First-principles data

- tetragonal (P42/nmc) ZrO2 with Ge on 3.12% of the cation sites and uncompensated vacancies on 3.12% of the O sites, stress-free, one quasi-random Zr31GeO62 cell: LDA (remark: the same calculation in r2SCAN+rVV10 missed its lab check) energy relative to the polar o-phase (Pca2_1) -14.1 meV per formula unit
- MoBr3* → MoBr2* + Br* on Mo(111): r2SCAN+rVV10//rev-vdW-DF2 (remark: this method puts whole depositions too far uphill) Δ_rE for separately adsorbed species -0.14 eV
- gaseous SiMe2Et, name: ethyldimethylsilicon: B2GP-PLYP-D3(BJ)//ωB97X-D3(BJ) (remark: not checked against measurements) vertical IP 7.15 eV, IE_ad 6.09 eV, electron affinity at the fixed neutral geometry 0.26 eV, vertical detachment energy (VDE) of the anion 1.36 eV
- vapor-phase conversion of TaBr5 and BH3 into TaHBr4 and BH2Br by exchange of ligands: collision-limit rate theory on PW6B95-D3(BJ)//ωB97X-D3(BJ) (remark: not checked against measurements; no saddle was found, and the real rate may be far lower) upper bound on log10 k_HPL at 100 °C (k in cm³/molecule/s) -11.9, upper bound on log10 k_HPL at 200 °C (k in cm³/molecule/s) -11.1, upper bound on log10 k_HPL at 300 °C (k in cm³/molecule/s) -10.5, upper bound on log10 k_HPL at 400 °C (k in cm³/molecule/s) -10.1
- amorphous In-Zn-O with In:Zn = 5:1, In atom (bonded to 6 O; 3.89 Å from the defect) at an O vacancy holding two H (charge 0; as two H on metals; the missing O was bonded to 4 In and 1 Zn; nearest metals Zn at 1.7 Å, In at 2.4 Å, In at 2.6 Å, In at 2.7 Å and In at 2.7 Å): r2SCAN (remark: such values missed their lab check, which had only other elements; a learned potential made the glass) ¹¹⁵In nuclear quadrupole coupling constant (C_Q) 205 MHz, asymmetry parameter of the nuclear quadrupole interaction 0.52
- aqueous cleavage of the Si-O bond of Si(OH)2-O in the ring Si(OH)2O(SiH2O)4 (a cluster model of SiO2) by H3PO4, 3 further explicit waters, etchant at 1 mol/L, associative path: ωB97M-V/C-PCM//B3LYP-D4 (remark: this method missed its lab check; the change with temperature is unreliable) log₁₀(k_TST/s⁻¹) per bond (80 °C, [etchant] = 1 M) 1.8, log₁₀(k_TST/s⁻¹) per bond (160 °C, [etchant] = 1 M) 1.8
- RuAl (space group Pm-3m), free-standing 0.63 nm thick (110) film, 3 atomic layers, with 7.9 O atoms/nm² adsorbed in an ordered layer on the top face: PBEsol on rescaled r2SCAN geometries (remark: this method missed its lab check on elements' work functions) work function Φ averaged over both faces 5.35 eV
- Si-C hydrolysis step in acidic wet etching of low-k OSG (modeled by the SiF3-CH3 cluster) with aqueous H3O⁺, 1 further explicit water, etchant at 1 mol/L, an alternative to the lowest path found, direct path with no adduct: LC-ωPBE-D3(BJ)/SMD//B3LYP-D4 (remark: this method missed its lab check; a structure keeps a stray imaginary mode; with so few waters the separated reactants lie too high, so the etchant seems too reactive) largest free energy barrier at 25 °C measured from the reactants or any preceding minimum 203.0 kJ/mol
- hcp Ru Σ7 (21-30)[0001] symmetric tilt GB with Mg at the boundary, substituting for Ru, 3.28 solute atoms per nm²: r2SCAN + Landauer transport (remark: this method missed its lab check on pure metals' clean boundaries; may not be converged) solute contribution to the specific grain boundary resistance 0.269 fΩ m², RA product 0.845 fΩ m², mean electron reflectivity 55.3 %, Landauer G/A 0.6545 ×10¹⁵ S/m²
- clean TiN(100) surface, Cl atom (bonded to Si, and to Ti of the surface; one of 2 alike) of intact adsorbed SiH2Cl2, coverage 0.86 per nm²: r2SCAN ΔSCF on r2SCAN+rVV10 geometries (remark: not checked against measurements; at best metastable, as a reacted form is lower) Cl 2p3/2 core-electron binding energy shift (ΔCEBE) relative to Cl bound to Si in an isolated SiH2Cl2 molecule once the adsorbate-free substrate's work function is added -3.81 eV, Cl 2p3/2 XPS shift due to initial-state effects, relative to Si-bound Cl in SiH2Cl2 vapor, after adding the work function of the surface without adsorbate -1.15 eV, Cl 2p3/2 final-state shift (screening part only) vs. Si-bonded Cl in SiH2Cl2(g), after adding the adsorbate-free surface work function -2.66 eV
- monoclinic HfO2 (space group P21/c), S on O's site next to interstitial N, charge -3, on the O site with 3 Hf at 2.04 to 2.14 Å, atom: N with 4 Hf at 2.06 to 2.16 Å and 3 O at 2.41 to 2.59 Å, part of the defect: r2SCAN ΔSCF (remark: such values missed their lab check) N 1s BE shift referenced to the nitrogen-on-oxygen defect with charge -1 -0.63 eV, initial-state component of the N 1s XPS chemical shift, referenced to nitrogen substituting for oxygen in the -1 charge state -0.61 eV, core-hole screening contribution to the N 1s binding-energy shift with respect to substitutional N_O with charge -1 -0.02 eV
- tetragonal BaTiO3(001) film (space group P4mm) between two short-circuited RuO2-terminated SrRuO3(001) electrodes, 25 cation planes thick, ending in BaO, cubic perovskite SrRuO3 strained to fit the film, abrupt single-domain model, at the interface that the polarization points away from: r2SCAN+rVV10 (remark: not checked against measurements) Ba(film)–Ru(electrode) contacts per unit interface area 25.4 per nm², shortest distance from a film barium atom to an electrode ruthenium atom 3.45 Å, average Ba–Ru contact length (Ba in the film, Ru in the electrode) 3.45 Å, Ba(film)–Sr(electrode) contacts per unit interface area 6.4 per nm², shortest distance from a film barium atom to an electrode strontium atom 3.97 Å, average Ba–Sr contact length (Ba in the film, Sr in the electrode) 3.97 Å
- gas-phase reaction MoCl5(OH) → MoCl5 + OH: ωB97M(2)//PBE0-D3(BJ) (remark: not checked against measurements) reaction enthalpy for bond cleavage at 298 K 203.1 kJ/mol
- clean Cu(111), reaction WCl5 → WCl4* + Cl* (dissociative adsorption), 0.88 nm² cell: r2SCAN+rVV10 difference in zero-point energy between the transition state and the adsorbed state -0.01 eV, zero-point correction to E_TS, with the separated reactants as the zero of energy -0.01 eV, zero-point correction to E_ads before reaction 0.00 eV, zero-point energy correction to the reaction energy from the separated reactants to the product 0.00 eV
- monoclinic gallium oxide, C on the O site adjacent to Cl on the O site, in its lowest form at each charge: HSE06 (remark: its two charges lie on unlike sites or axes; not checked against measurements) CTL (+1/-1) referenced to the valence band edge, cell volume changed hydrostatically by -1.5% 3.257 eV, CTL (+1/-1) referenced to the valence band edge, cell volume changed hydrostatically by +1.5% 3.180 eV, ε(+1/-1) − E_VBM at -2% biaxial (001) strain 3.146 eV, ε(+1/-1) − E_VBM at +2% biaxial (001) strain 3.186 eV, defect level E(+1/-1) − E_v, uniaxially stressed along [100] to -1% strain 3.204 eV, defect level E(+1/-1) − E_v, uniaxially stressed along [100] to +1% strain 3.228 eV
- dissociative attachment process e + Si(SiH3)F3 → F + Si(SiH3)F2⁻ in the gas phase: B2GP-PLYP-D3(BJ)//ωB97X-D3(BJ) (remark: not checked against measurements) minimum energy thermochemically required for the reaction at 0 K 4.93 eV